Computed values

ferroelectric Pca2_1 Hf0.5Zr0.5O2(001) film sandwiched between W(110) electrodes under short-circuit conditions, t = 8 cation layers, cation-ordered, W (bcc) strained to lattice-match the film, abrupt monodomain model, P = 0 for cubic fluorite, upper interface with Sc on every outermost cation site and 1/2 V_O per site, P down (away from the upper interface); r²SCAN+rVV10 (remark: not checked against measurements); shift of the top interface's electron barrier from the stoichiometric interface's: 0.84 eV
wurtzite-type Al0.67Sc0.33N(0001) capacitor with Ti-terminated TiN(111) electrodes at zero bias, 8 cation planes thick, ordered alloy with zigzag chains of the rarer cation, rock-salt TiN strained to fit the film, abrupt single-domain model, with 1/3 H added for each outermost cation at its top interface, polarized away from the top interface; LDA on r²SCAN+rVV10 geometries (remark: not checked against measurements; the electrode is strained by up to 5.6%); shift of the top interface's electron barrier from the stoichiometric interface's: 0.03 eV
zero-bias junction of FE Hf0.5Zr0.5O2(001) (Pca2_1) with O-terminated IrO2(100) on both sides, 8 cation planes thick, ordered alloy, rutile IrO2 strained to fit the film, abrupt single-domain model, polarization counted from cubic fluorite, with 1 O added for each outermost cation at its top interface, polarized away from the top interface; LDA on r²SCAN+rVV10 geometries (remark: not checked against measurements; the film became distorted at an interface; the reference film became distorted at an interface); shift of the top interface's electron barrier from the stoichiometric interface's: 0.26 eV
wurtzite-structured AlN(0001) thin film with ruthenium (0001) top and bottom electrodes shorted together, 8 cation planes thick, hcp Ru strained to fit the film, abrupt single-domain model, with 1/3 N removed for each outermost cation at its top interface, polarized away from the top interface; TASK on r²SCAN+rVV10 geometries (remark: not checked against measurements; sensitive to the k-mesh in the reference capacitor); shift of the top interface's electron barrier from the stoichiometric interface's: -0.74 eV
short-circuited Rh(111)/Hf0.5Zr0.5O2(111)/Rh(111) capacitor with the film in the ferroelectric Pca2_1 phase, 6 cation planes thick, ordered alloy, fcc Rh strained to fit the film, abrupt single-domain model, polarization counted from cubic fluorite, with 1/2 O added and 1/2 H added for each outermost cation at its top interface, polarized toward the top interface; RPBE on r²SCAN+rVV10 geometries (remark: not checked against measurements); shift of the top interface's electron barrier from the stoichiometric interface's: 0.36 eV
a shorted capacitor of polar (Pca21) Hf0.5Zr0.5O2 (001) between Ti-ended TiN(111) electrodes, 8 cation planes thick, ordered alloy, rock-salt TiN strained to fit the film, abrupt single-domain model, polarization counted from cubic fluorite, with W in place of all the outermost cations and 1 O added for each outermost cation at its top interface, polarized toward the top interface; LDA on r²SCAN+rVV10 geometries (remark: not checked against measurements; sensitive to spin; the reference film became distorted at an interface); shift of the top interface's electron barrier from the stoichiometric interface's: 1.70 eV
ferroelectric Pca2_1 HfO2(001) film sandwiched between Mo(110) electrodes under short-circuit conditions, 8 cation planes thick, bcc Mo strained to fit the film, abrupt single-domain model, polarization counted from cubic fluorite, with 1/2 O removed for each outermost cation at its top interface, polarized away from the top interface; r²SCAN+rVV10 (remark: not checked against measurements); shift of the top interface's electron barrier from the stoichiometric interface's: -0.23 eV
ferroelectric Pca2_1 Hf0.5Zr0.5O2(001) film sandwiched between Mo(110) electrodes under short-circuit conditions, 8 cation planes thick, ordered alloy, bcc Mo strained to fit the film, abrupt single-domain model, polarization counted from cubic fluorite, with Sr in place of all the outermost cations and 1 O removed for each outermost cation at its top interface, polarized toward the top interface; LDA on r²SCAN+rVV10 geometries (remark: not checked against measurements; the film became distorted at an interface); shift of the top interface's electron barrier from the stoichiometric interface's: 1.00 eV
a shorted capacitor of polar (Pca21) ZrO2 (001) between Mo(110) electrodes, 8 cation planes thick, bcc Mo strained to fit the film, abrupt single-domain model, polarization counted from cubic fluorite, with 1/2 O removed for each outermost cation at its top interface, polarized away from the top interface; RPBE on r²SCAN+rVV10 geometries (remark: not checked against measurements); shift of the top interface's electron barrier from the stoichiometric interface's: -0.06 eV
short-circuited Pt(111)/Hf0.5Zr0.5O2(111)/Pt(111) capacitor with the film in the ferroelectric Pca2_1 phase, 6 cation planes thick, ordered alloy, fcc Pt strained to fit the film, abrupt single-domain model, polarization counted from cubic fluorite, with Y in place of all the outermost cations and 1/2 O removed for each outermost cation at its top interface, polarized toward the top interface; PBEsol on r²SCAN+rVV10 geometries (remark: not checked against measurements; an electrode reconstructed; an electrode reconstructed in the reference capacitor); shift of the top interface's electron barrier from the stoichiometric interface's: 0.30 eV
short-circuited Ir(111)/Hf0.5Zr0.5O2(111)/Ir(111) capacitor with the film in the ferroelectric Pca2_1 phase, 6 cation planes thick, ordered alloy, fcc Ir strained to fit the film, abrupt single-domain model, polarization counted from cubic fluorite, with 1/2 H added for each outermost cation at its top interface, polarized toward the top interface; PBEsol on r²SCAN+rVV10 geometries (remark: not checked against measurements); shift of the top interface's electron barrier from the stoichiometric interface's: -0.25 eV
ferroelectric Pca2_1 HfO2(111) film sandwiched between Ru(0001) electrodes under short-circuit conditions, 6 cation planes thick, hcp Ru strained to fit the film, abrupt single-domain model, polarization counted from cubic fluorite, with 1/2 H added for each outermost cation at its top interface, polarized toward the top interface; RPBE on r²SCAN+rVV10 geometries (remark: not checked against measurements); shift of the top interface's electron barrier from the stoichiometric interface's: -0.08 eV